Simulation summary

1. austenite (Fe), substitutional Zn impurity (Zn_Fe), site fraction 1/27: HSE06 density of states within about 0.4 eV of the Fermi level 0.547 states/eV per atom, spin polarisation near the Fermi level -54.84 %, net spin moment of the cell 76.95 μB, largest spin moment on one atom 3.114 μB
2. AgAsFLa, (100) slab, about 8 Å thick, orientation given in the ordered crystal's axes, with bromine in place of the outermost fluorine: PBEsol+D3(BJ) work function 4.3 eV
3. MgO₈Sr₂V₂ (#166): PBEsol+U electron effective mass 1.89 m_e
4. Ag₂Ca₃Ge₄ (#12), Sb atom occupying a Ge lattice site (Sb_Ge) (3-fold site), site fraction 1/12: PBEsol density of states within about 0.4 eV of the Fermi level 0.366 states/eV per atom
5. L10 RhV, (110) facet, film thickness 9.5 Å: r²SCAN+rVV10 density of states within about 0.2 eV of the Fermi level 1.056 states/eV per atom
6. Al₂As₅B₂Ga (#160), (112̄0) facet, film thickness 3.8 Å: rMS-RPBEl (remark: doubtful: it includes the strain energy of another functional's geometry) surface energy 0.4 J/m2
7. BeZn5S3Se3 (Cm), As substituting for S (site 2 of 3), 1 in 9: HSE06 substitution energy 2.7 eV
8. ZnPbF6 (R-3), (10-10) surface, 7.6 Å film: PBEsol ionization potential 8.5 eV
9. As₄CaRh₆ (#187): r²SCAN-L density of states within about 0.4 eV of the Fermi level 0.481 states/eV per atom
10. TaFe4Au (F-43m): PBEsol density of states within about 0.4 eV of the Fermi level 0.797 states/eV per atom, spin polarisation near the Fermi level -17.04 %, largest spin moment on one atom 1.667 μB
11. Na2MnGeO4 (Pc), neutral Mn vacancy, 32-atom cell: r²SCAN+rVV10 calculated widest gap near the Fermi level 0.966 eV, calculated gap between filled and empty levels 0.497 eV
12. Mn2NiPtS4O16 (C2/m): HSE06 magnetic moment 0.4 μB/atom
13. TiV₃ (#225), Mg atom occupying a Ti lattice site (Mg_Ti), site fraction 1/8: HSE06 substitution energy 1.0 eV
14. paraelectric ISSb, Hg atom occupying a Sb lattice site (Hg_Sb), site fraction 1/8: MACE-MPA-0 (machine-learned potential) (remark: doubtful: it includes the strain energy of another functional's geometry) substitution energy 1.2 eV
15. Co₈Mg₃Nb (#156), Cu atom occupying a Mg lattice site (Cu_Mg) (next to 12 Co, 3 Mg and 1 Nb), site fraction 1/9: MACE-MPA-0 (machine-learned potential) substitution energy 0.5 eV
16. HNSr (#63), (001) facet, film thickness 8.1 Å: SevenNet-0 (machine-learned potential) surface energy 0.3 J/m2
17. Ga₂LaSr (#2), neutral Ga-on-La antisite (Ga_La), 32-atom supercell, elemental reference states: PET-MAD-S 1.6 (machine-learned potential) formation energy 1.6 eV
18. BCaNPd (#129), Ba atom occupying a Ca lattice site (Ba_Ca), site fraction 1/16: rVV10 (remark: doubtful: it includes the strain energy of another functional's geometry) substitution energy 1.0 eV
19. Ca₃Pt₇Zn₂ (#12), neutral Pt-site vacancy (V_Pt) (7-fold site), 36-atom supercell, elemental reference states: PET-OMAD-S (machine-learned potential) formation energy 1.9 eV
20. Fe2CoAl4 (I4/mmm), neutral Al interstitial, 28-atom cell, from the pure elements: PBEsol formation energy -1.1 eV
21. Bi₂NaO₆Ru (#14), (001) facet, film thickness 8.0 Å: SevenNet-l3i5 (machine-learned potential) (remark: not the ground state) surface energy 0.6 J/m2
22. GdScSi (#139): r2SCAN magnetic moment 2.7 μB/atom
23. Fe2BiSb3F16 (Cm): r2SCAN volume 15 Å³/atom
24. GaHg₂V (#123): LDA density of states within about 0.4 eV of the Fermi level 0.860 states/eV per atom